Relaxed structures from a DFT study of W on Si's site at the Lomer edge dislocation in Si (Fd-3m)

They can include metastable forms and reference structures, such as a clean host or a free molecule. Learned potentials proposed many of the starting structures, and made any amorphous part.

The defect in the dipole's cell (Si559W, net moment 2 μB), relaxed in r2SCAN:
560
Lattice="19.118 -19.3038 -1.9265 19.1181 19.3038 1.9234 0 0 15.3992" pbc="T T T"
Si 19.154 -17.242 -0.002
Si 21.187 -15.866 -0.002
Si 17.324 -15.847 -0.002
Si 15.879 -11.683 -0.001
Si 19.616 -11.742 -0.002
Si 23.463 -11.734 -0.002
Si 12.085 -11.608 -0.001
Si 25.447 -10.372 -0.002
Si 14.012 -10.33 -0.001
Si 17.771 -10.321 -0.001
Si 21.543 -10.349 -0.002
Si 8.274 -6.466 0
Si 12.116 -6.47 -0.001
Si 15.822 -6.319 -0.001
Si 19.537 -6.19 -0.001
Si 23.405 -6.163 -0.001
Si 27.359 -6.038 -0.003
Si 31.281 -6.04 -0.003
Si 10.196 -5.234 -0.001
Si 6.493 -5.015 0
Si 13.9 -5.022 -0.001
Si 17.579 -4.822 -0.001
Si 21.406 -4.8 0
Si 25.302 -4.737 -0.001
Si 33.34 -4.741 -0.003
Si 29.322 -4.576 -0.004
Si 9.01 -1.237 -0.001
Si 11.394 -1.24 0
Si 5.41 -0.76 0
Si 14.998 -0.761 0
Si 1.536 -0.703 0.001
Si 18.886 -0.7 0.004
Si 35.901 -0.663 -0.002
Si 22.789 -0.639 0.016
Si 31.978 -0.562 -0.013
Si 26.75 -0.521 -0.006
Si 18.841 -18.591 1.924
Si 17.549 -14.49 1.92
Si 21.379 -14.495 1.922
Si 19.509 -13.112 1.921
Si 23.386 -13.137 1.922
Si 15.794 -12.997 1.92
Si 10.19 -9.012 1.921
Si 14.03 -9.033 1.917
Si 17.778 -8.983 1.922
Si 21.549 -8.955 1.922
Si 25.45 -8.935 1.922
Si 29.316 -8.93 1.922
Si 8.263 -7.742 1.924
Si 12.122 -7.748 1.922
Si 15.878 -7.639 1.922
Si 19.626 -7.561 1.922
Si 23.471 -7.569 1.922
Si 27.38 -7.487 1.922
Si 10.2 -3.988 1.924
Si 6.588 -3.714 1.924
Si 13.813 -3.719 1.923
Si 17.4 -3.461 1.923
Si 21.238 -3.425 1.923
Si 25.192 -3.333 1.922
Si 33.468 -3.345 1.923
Si 29.339 -3.116 1.922
Si 8.512 -2.471 1.924
Si 11.89 -2.475 1.924
Si 4.989 -2.093 1.925
Si 15.414 -2.099 1.923
Si 19.215 -2.054 1.923
Si 23.092 -2.015 1.923
Si 35.569 -2.017 1.922
Si 27.099 -1.889 1.923
Si 31.578 -1.896 1.923
W 26.873 1.846 1.921
Si 7.936 1.899 1.924
Si 12.468 1.896 1.924
Si 3.92 2.027 1.924
Si 16.493 2.026 1.924
Si 20.402 2.075 1.924
Si 24.215 2.147 1.924
Si 34.425 2.107 1.922
Si 30.838 2.506 1.923
Si 10.199 3.111 1.924
Si 6.034 3.344 1.924
Si 14.368 3.342 1.924
Si 18.341 3.445 1.924
Si 22.208 3.521 1.924
Si 28.754 3.532 1.923
Si 32.8 3.724 1.922
Si 25.766 3.963 1.924
Si 8.257 7.482 1.924
Si 12.134 7.481 1.924
Si 16.041 7.57 1.924
Si 19.88 7.573 1.924
Si 23.602 7.65 1.923
Si 27.369 7.745 1.923
Si 10.195 8.923 1.924
Si 14.06 8.933 1.924
Si 17.955 8.962 1.924
Si 21.715 9.006 1.923
Si 25.456 9.02 1.923
Si 29.302 9.006 1.922
Si 23.682 13.003 1.923
Si 16.114 13.137 1.924
Si 19.975 13.119 1.924
Si 18.111 14.504 1.923
Si 21.929 14.495 1.923
Si 29.182 5.044 3.716
Si 19.191 -17.246 3.848
Si 21.209 -15.865 3.847
Si 17.378 -15.843 3.847
Si 15.876 -11.685 3.843
Si 19.614 -11.743 3.845
Si 23.463 -11.734 3.846
Si 12.066 -11.632 3.798
Si 25.446 -10.372 3.846
Si 13.997 -10.346 3.823
Si 17.769 -10.322 3.846
Si 21.542 -10.349 3.845
Si 8.276 -6.467 3.849
Si 12.117 -6.471 3.846
Si 15.822 -6.319 3.845
Si 19.538 -6.19 3.846
Si 23.405 -6.164 3.845
Si 27.359 -6.038 3.847
Si 31.281 -6.04 3.848
Si 10.197 -5.235 3.848
Si 6.494 -5.016 3.849
Si 13.901 -5.023 3.847
Si 17.579 -4.823 3.846
Si 21.406 -4.801 3.846
Si 25.302 -4.738 3.845
Si 33.34 -4.741 3.849
Si 29.322 -4.577 3.848
Si 9.011 -1.238 3.849
Si 11.395 -1.241 3.849
Si 5.41 -0.759 3.849
Si 14.998 -0.762 3.846
Si 1.536 -0.703 3.848
Si 18.885 -0.702 3.844
Si 35.901 -0.662 3.846
Si 22.789 -0.639 3.831
Si 7.547 0.547 3.849
Si 12.858 0.545 3.848
Si 3.6 0.672 3.849
Si 16.811 0.67 3.848
Si 20.706 0.719 3.845
Si 34.087 0.761 3.849
Si 10.196 4.571 3.849
Si 6.163 4.742 3.848
Si 14.227 4.739 3.848
Si 18.121 4.81 3.848
Si 32.979 5.02 3.84
Si 8.23 6.033 3.848
Si 12.16 6.032 3.848
Si 16.116 6.168 3.849
Si 19.977 6.205 3.847
Si 31.106 6.35 3.795
Si 25.455 10.303 3.849
Si 14.061 10.368 3.849
Si 17.957 10.352 3.85
Si 16.038 11.736 3.849
Si 23.613 11.692 3.849
Si 12.134 11.818 3.849
Si 19.875 11.754 3.849
Si 18.292 15.873 3.849
Si 22.119 15.85 3.849
Si 20.308 17.256 3.848
Si 10.194 -10.286 3.85
Si 31.977 -0.562 3.858
Si 26.75 -0.521 3.851
Si 24.624 0.796 3.858
Si 30.559 1.244 3.863
Si 28.212 1.274 3.891
Si 21.938 4.84 3.864
Si 25.569 5.112 3.906
Si 23.645 6.373 3.873
Si 27.407 6.479 3.856
Si 21.72 10.337 3.851
Si 18.845 -18.589 5.773
Si 17.571 -14.485 5.772
Si 21.389 -14.494 5.772
Si 19.524 -13.107 5.772
Si 23.392 -13.135 5.772
Si 15.821 -12.988 5.775
Si 10.198 -9.007 5.774
Si 14.024 -9.044 5.752
Si 17.778 -8.984 5.77
Si 21.548 -8.956 5.77
Si 25.449 -8.936 5.771
Si 29.315 -8.931 5.772
Si 8.266 -7.741 5.774
Si 12.127 -7.744 5.773
Si 15.872 -7.646 5.762
Si 19.626 -7.56 5.77
Si 23.47 -7.57 5.77
Si 27.379 -7.487 5.772
Si 10.2 -3.989 5.773
Si 6.588 -3.714 5.773
Si 13.813 -3.72 5.771
Si 17.397 -3.464 5.771
Si 21.236 -3.42 5.765
Si 25.179 -3.342 5.771
Si 33.467 -3.347 5.777
Si 29.325 -3.118 5.776
Si 8.512 -2.472 5.773
Si 11.89 -2.476 5.773
Si 4.988 -2.092 5.774
Si 15.413 -2.098 5.771
Si 19.21 -2.053 5.77
Si 23.087 -2.004 5.764
Si 35.566 -2.015 5.771
Si 27.076 -1.898 5.783
Si 31.572 -1.904 5.78
Si 7.939 1.898 5.774
Si 12.458 1.894 5.773
Si 3.934 2.025 5.774
Si 16.464 2.021 5.772
Si 20.325 2.055 5.771
Si 24.126 2.114 5.779
Si 34.51 2.099 5.771
Si 27.618 2.454 5.81
Si 31 2.492 5.783
Si 10.197 3.11 5.773
Si 6.042 3.344 5.773
Si 14.354 3.341 5.773
Si 18.304 3.438 5.772
Si 22.13 3.466 5.776
Si 25.717 3.736 5.777
Si 32.921 3.731 5.775
Si 29.29 3.988 5.755
Si 8.257 7.481 5.773
Si 12.134 7.48 5.773
Si 16.041 7.57 5.774
Si 19.882 7.571 5.776
Si 23.597 7.664 5.798
Si 27.386 7.757 5.778
Si 10.196 8.923 5.773
Si 14.06 8.932 5.774
Si 17.956 8.96 5.774
Si 21.709 9.013 5.784
Si 25.46 9.019 5.773
Si 23.683 13.004 5.774
Si 16.114 13.138 5.775
Si 19.975 13.119 5.775
Si 18.111 14.504 5.774
Si 21.929 14.495 5.774
Si 19.194 -17.246 7.698
Si 21.211 -15.864 7.698
Si 17.383 -15.84 7.698
Si 15.891 -11.675 7.699
Si 19.623 -11.739 7.697
Si 23.466 -11.733 7.697
Si 12.114 -11.566 7.699
Si 25.448 -10.371 7.697
Si 10.194 -10.286 7.699
Si 14.037 -10.301 7.699
Si 17.781 -10.314 7.699
Si 21.548 -10.346 7.697
Si 8.278 -6.466 7.699
Si 12.121 -6.47 7.698
Si 15.813 -6.334 7.697
Si 19.536 -6.19 7.694
Si 23.399 -6.168 7.695
Si 27.356 -6.042 7.698
Si 31.279 -6.041 7.698
Si 10.2 -5.235 7.699
Si 6.496 -5.015 7.699
Si 13.903 -5.021 7.698
Si 17.571 -4.832 7.695
Si 21.403 -4.798 7.692
Si 25.295 -4.745 7.696
Si 33.34 -4.744 7.7
Si 29.318 -4.58 7.699
Si 9.008 -1.24 7.698
Si 11.391 -1.243 7.699
Si 5.411 -0.76 7.699
Si 14.986 -0.766 7.697
Si 1.538 -0.703 7.699
Si 18.858 -0.711 7.697
Si 22.736 -0.663 7.696
Si 35.9 -0.663 7.697
Si 26.672 -0.551 7.705
Si 31.96 -0.544 7.698
Si 7.548 0.547 7.699
Si 12.85 0.545 7.698
Si 3.602 0.672 7.699
Si 16.794 0.668 7.698
Si 20.668 0.71 7.697
Si 24.544 0.769 7.7
Si 34.092 0.769 7.697
Si 28.124 1.236 7.723
Si 30.503 1.246 7.699
Si 10.197 4.571 7.698
Si 6.168 4.742 7.698
Si 14.225 4.739 7.698
Si 18.119 4.808 7.698
Si 21.933 4.823 7.7
Si 25.608 5.036 7.701
Si 33.013 5.029 7.699
Si 29.301 5.227 7.69
Si 8.232 6.034 7.698
Si 12.16 6.032 7.698
Si 16.116 6.167 7.698
Si 19.98 6.2 7.699
Si 23.679 6.322 7.7
Si 27.394 6.48 7.7
Si 31.217 6.464 7.691
Si 21.718 10.342 7.706
Si 25.46 10.303 7.698
Si 14.061 10.367 7.699
Si 17.958 10.351 7.7
Si 16.039 11.735 7.699
Si 23.616 11.691 7.698
Si 12.134 11.816 7.699
Si 19.873 11.756 7.703
Si 18.289 15.876 7.698
Si 22.118 15.852 7.698
Si 20.307 17.258 7.697
Si 18.845 -18.589 9.623
Si 17.571 -14.485 9.624
Si 21.389 -14.494 9.623
Si 19.524 -13.107 9.623
Si 23.392 -13.135 9.622
Si 15.821 -12.989 9.622
Si 10.198 -9.006 9.623
Si 14.026 -9.043 9.644
Si 17.78 -8.98 9.626
Si 21.548 -8.955 9.623
Si 25.448 -8.936 9.623
Si 29.315 -8.932 9.622
Si 8.266 -7.74 9.624
Si 12.128 -7.743 9.624
Si 15.873 -7.644 9.634
Si 19.628 -7.555 9.624
Si 23.468 -7.569 9.622
Si 27.378 -7.49 9.622
Si 10.198 -3.99 9.624
Si 6.587 -3.715 9.624
Si 13.81 -3.722 9.624
Si 17.39 -3.468 9.621
Si 21.224 -3.433 9.622
Si 25.168 -3.35 9.622
Si 33.464 -3.343 9.622
Si 29.32 -3.118 9.622
Si 8.511 -2.473 9.623
Si 11.888 -2.477 9.624
Si 4.988 -2.093 9.624
Si 15.408 -2.099 9.623
Si 19.201 -2.059 9.621
Si 23.066 -2.019 9.622
Si 35.566 -2.016 9.622
Si 27.065 -1.911 9.622
Si 31.569 -1.895 9.622
Si 7.939 1.898 9.624
Si 12.455 1.894 9.623
Si 3.935 2.025 9.624
Si 16.458 2.021 9.623
Si 20.316 2.054 9.623
Si 24.111 2.105 9.623
Si 34.514 2.102 9.622
Si 27.615 2.478 9.622
Si 30.997 2.479 9.622
Si 10.197 3.11 9.624
Si 6.043 3.344 9.623
Si 14.35 3.341 9.624
Si 18.298 3.437 9.623
Si 22.123 3.463 9.623
Si 25.701 3.733 9.623
Si 32.918 3.726 9.622
Si 29.303 3.988 9.622
Si 8.258 7.481 9.624
Si 12.135 7.48 9.624
Si 16.042 7.569 9.624
Si 19.883 7.568 9.623
Si 23.612 7.635 9.623
Si 27.381 7.755 9.623
Si 10.197 8.922 9.623
Si 14.061 8.931 9.624
Si 17.958 8.959 9.623
Si 21.722 8.996 9.623
Si 25.458 9.018 9.623
Si 23.685 13.004 9.622
Si 16.114 13.136 9.625
Si 19.972 13.125 9.623
Si 18.108 14.508 9.623
Si 21.929 14.496 9.623
Si 19.191 -17.246 11.548
Si 21.209 -15.865 11.548
Si 17.378 -15.843 11.548
Si 23.462 -11.734 11.548
Si 25.446 -10.372 11.548
Si 10.193 -10.286 11.547
Si 21.542 -10.347 11.549
Si 8.275 -6.466 11.55
Si 23.401 -6.167 11.549
Si 27.356 -6.041 11.546
Si 31.28 -6.041 11.546
Si 10.197 -5.234 11.55
Si 6.494 -5.015 11.549
Si 25.296 -4.744 11.548
Si 33.34 -4.744 11.545
Si 29.318 -4.58 11.545
Si 9.008 -1.24 11.548
Si 11.391 -1.242 11.549
Si 5.411 -0.76 11.549
Si 14.986 -0.765 11.548
Si 1.538 -0.704 11.549
Si 18.857 -0.712 11.547
Si 22.736 -0.663 11.549
Si 35.9 -0.662 11.547
Si 26.672 -0.551 11.539
Si 31.96 -0.544 11.546
Si 7.547 0.548 11.549
Si 12.85 0.545 11.549
Si 3.602 0.672 11.549
Si 16.794 0.668 11.548
Si 20.668 0.71 11.548
Si 24.544 0.769 11.546
Si 34.092 0.769 11.546
Si 28.124 1.236 11.52
Si 30.503 1.246 11.545
Si 10.197 4.571 11.549
Si 6.168 4.742 11.549
Si 14.225 4.739 11.549
Si 18.119 4.808 11.549
Si 21.933 4.822 11.547
Si 25.608 5.036 11.545
Si 33.012 5.029 11.545
Si 8.232 6.034 11.549
Si 12.16 6.032 11.549
Si 16.116 6.166 11.549
Si 19.98 6.2 11.548
Si 23.679 6.322 11.545
Si 27.393 6.48 11.546
Si 17.959 10.35 11.548
Si 21.718 10.342 11.539
Si 25.46 10.303 11.547
Si 14.061 10.366 11.549
Si 16.04 11.732 11.549
Si 23.616 11.691 11.547
Si 12.134 11.815 11.549
Si 19.873 11.756 11.544
Si 18.289 15.875 11.549
Si 22.118 15.851 11.548
Si 20.307 17.257 11.548
Si 15.876 -11.684 11.553
Si 19.614 -11.741 11.55
Si 12.066 -11.632 11.599
Si 13.997 -10.345 11.574
Si 17.769 -10.319 11.55
Si 12.117 -6.471 11.551
Si 15.823 -6.318 11.553
Si 19.538 -6.187 11.552
Si 13.901 -5.022 11.551
Si 17.579 -4.82 11.551
Si 21.405 -4.796 11.553
Si 29.3 5.227 11.554
Si 31.217 6.464 11.552
Si 27.617 2.453 13.433
Si 23.597 7.663 13.448
Si 18.842 -18.591 13.473
Si 17.549 -14.489 13.476
Si 21.379 -14.495 13.473
Si 19.509 -13.111 13.474
Si 23.386 -13.137 13.473
Si 15.794 -12.997 13.476
Si 10.19 -9.012 13.476
Si 14.03 -9.032 13.479
Si 17.778 -8.983 13.474
Si 21.549 -8.955 13.474
Si 25.449 -8.936 13.472
Si 29.315 -8.931 13.472
Si 8.262 -7.742 13.474
Si 12.122 -7.747 13.475
Si 15.878 -7.638 13.476
Si 19.626 -7.56 13.474
Si 23.47 -7.569 13.474
Si 27.379 -7.487 13.472
Si 10.198 -3.988 13.474
Si 6.587 -3.714 13.474
Si 13.812 -3.718 13.475
Si 17.399 -3.459 13.476
Si 21.237 -3.418 13.481
Si 25.179 -3.341 13.473
Si 33.467 -3.347 13.468
Si 29.325 -3.118 13.468
Si 8.511 -2.472 13.474
Si 11.889 -2.475 13.474
Si 4.988 -2.093 13.475
Si 15.413 -2.097 13.474
Si 19.212 -2.049 13.477
Si 23.088 -2.003 13.481
Si 35.566 -2.016 13.472
Si 27.077 -1.898 13.462
Si 31.572 -1.904 13.465
Si 7.939 1.898 13.474
Si 12.458 1.895 13.474
Si 3.934 2.025 13.474
Si 16.464 2.021 13.474
Si 20.324 2.055 13.474
Si 24.126 2.113 13.467
Si 34.51 2.1 13.472
Si 31 2.492 13.463
Si 10.197 3.11 13.474
Si 6.042 3.344 13.474
Si 14.354 3.341 13.474
Si 18.304 3.438 13.475
Si 22.129 3.465 13.471
Si 25.717 3.735 13.468
Si 32.921 3.731 13.469
Si 29.289 3.987 13.49
Si 8.256 7.481 13.474
Si 12.134 7.48 13.474
Si 16.042 7.569 13.473
Si 19.882 7.57 13.471
Si 27.386 7.757 13.468
Si 10.195 8.922 13.474
Si 14.06 8.931 13.474
Si 17.957 8.959 13.473
Si 21.709 9.013 13.462
Si 25.46 9.019 13.472
Si 23.682 13.004 13.472
Si 16.114 13.136 13.472
Si 19.975 13.119 13.472
Si 18.11 14.504 13.473
Si 21.928 14.496 13.473
Si 25.569 5.111 15.339
Si 7.547 0.548 15.399
Si 12.857 0.545 15.399
Si 3.6 0.671 15.399
Si 16.811 0.67 15.399
Si 20.708 0.72 15.402
Si 24.625 0.797 15.389
Si 34.087 0.76 15.394
Si 30.56 1.243 15.383
Si 28.214 1.273 15.352
Si 10.196 4.571 15.399
Si 6.163 4.742 15.399
Si 14.227 4.739 15.399
Si 18.121 4.81 15.399
Si 21.937 4.839 15.382
Si 32.979 5.02 15.403
Si 8.23 6.033 15.399
Si 12.16 6.032 15.399
Si 16.116 6.168 15.399
Si 19.976 6.205 15.4
Si 23.644 6.373 15.372
Si 31.106 6.35 15.448
Si 27.405 6.479 15.389
Si 21.72 10.337 15.395
Si 25.455 10.303 15.397
Si 14.061 10.367 15.398
Si 17.957 10.352 15.398
Si 16.039 11.735 15.398
Si 23.614 11.692 15.396
Si 12.134 11.816 15.398
Si 19.875 11.753 15.397
Si 18.29 15.874 15.398
Si 22.117 15.851 15.398
Si 20.307 17.257 15.398
Si 29.181 5.044 15.529
